PET-OMat-S (machine-learned potential) run on ScTaGa2As2(110) in F222, 6.6-Å-thick slab finished: surface energy = 0.92 J/m²
GGA-PBE run on SnPb3Te4 in Pm-3m finished: energy of formation = -0.37 eV per atom
r2SCAN meta-GGA run on Li2AgIn in F-43m, neutral v_Li center (next to 4 In and 4 Li), supercell size: 32 atoms, reference: pure elements finished: defect formation energy = 0.99 eV
GGA-PBE run on In in Fm-3m, Hg substituting for In, 1 in 27 (remark: doubtful: it includes the strain energy of another functional's geometry) finished: substitution energy = -0.28 eV